First-principles data

| formula | symmetry | observed | functional | result |
|---|---|---|---|---|
| YZr4Co5 | P4/mmm | - | r2SCAN | magnetization 0.30 T; degree of spin polarisation at the Fermi energy 59 % |
| Sr₂CaNpO₆ | P2₁/c | - | r2SCAN+U | magnetization 0.077 T |
| MnNi4 | Immm | Ni0.8Mn0.2 (alloy): saturation moment per atom = 0.43 μB (96 K, at elevated temperature, not extrapolated to 0 K, magnetization) | r2SCAN | magnetization 1.37 T; degree of spin polarisation at the Fermi energy -57 % |
| PbCu(SO₄)(OH)₂ | P2₁/m | - | r2SCAN+U+rVV10 | magnetization 0.095 T |
| V₅Cr₆Al | Immm | - | r2SCAN | magnetization 0.51 T; degree of spin polarisation at the Fermi energy -63 % |
| Sr₆MgGa₂ | Immm | - | r2SCAN | magnetization 0.034 T; degree of spin polarisation at the Fermi energy 72 % |
| FeCo₂InC | P4/mmm | - | r2SCAN | magnetization 0.84 T; degree of spin polarisation at the Fermi energy -36 % |
| Y2Fe17C2 | C2/m | - | r2SCAN | magnetization 1.81 T; degree of spin polarisation at the Fermi energy 19 % |
| Mn₅Se₈ | P-3m1 | - | r2SCAN | magnetization 0.79 T; degree of spin polarisation at the Fermi energy 99 % |
| FePd₄Pt₄ | I4/mmm | - | r2SCAN | magnetization 0.59 T; degree of spin polarisation at the Fermi energy -33 % |
| MnAu₃Zn₂ | P4/mmm | - | r2SCAN | magnetization 0.53 T; degree of spin polarisation at the Fermi energy -15 % |
| Cs₂PaCl₆ | Fm-3m | - | r2SCAN+rVV10 | magnetization 0.040 T |
| LaZrSb | P4/nmm | - | r2SCAN+rVV10 | magnetization 0.090 T; degree of spin polarisation at the Fermi energy -4 % |
| Zr6MoTe2 | P-62m | - | r2SCAN | magnetization 0.070 T; degree of spin polarisation at the Fermi energy 44 % |
| CsCe₂Br₇ | Pnma | - | r2SCAN+U | magnetization 0.062 T |
| La₆AuN | R-3 | - | r2SCAN | magnetization 0.086 T; degree of spin polarisation at the Fermi energy 2 % |
| Ba₂PtInO₆ | Fm-3m | - | r2SCAN | magnetization 0.083 T; degree of spin polarisation at the Fermi energy -96 % |
| Rb₃PbCr₂Cl₉ | C2 | - | r2SCAN+U+rVV10 | magnetization 0.22 T |
| Hf2MnFe3 | R-3m | - | r2SCAN | magnetization 0.96 T; degree of spin polarisation at the Fermi energy 35 % |
| La₂Ta₂O₅Se₂ | I4/mmm | - | r2SCAN | magnetization 0.069 T; degree of spin polarisation at the Fermi energy -6 % |
| Fe2Ni5Rh | Pbam | - | r2SCAN | magnetization 1.37 T; degree of spin polarisation at the Fermi energy -34 % |
| ZrTi₂Sb₃ | Pmc2₁ | - | r2SCAN | magnetization 0.23 T; degree of spin polarisation at the Fermi energy -16 % |
| Y3Co4Ge4 | Immm | - | r2SCAN | magnetization 0.11 T; degree of spin polarisation at the Fermi energy -17 % |
| FeNi₅Pd₆ | P2/m | - | r2SCAN | magnetization 0.72 T; degree of spin polarisation at the Fermi energy -71 % |